Computed values

R-3m RbLuSe2(10-14) with a Fm-3m TiN(100) overlayer by r²SCAN+rVV10 → minimum atom–atom distance between film and substrate 2.35 Å, interfacial dipole energy 0.00 eV
Fm-3m LiBr(100) with a P63/mmc Ta2GaC(0001) overlayer by r²SCAN+rVV10 → minimum atom–atom distance between film and substrate 2.78 Å, interfacial dipole energy 2.13 eV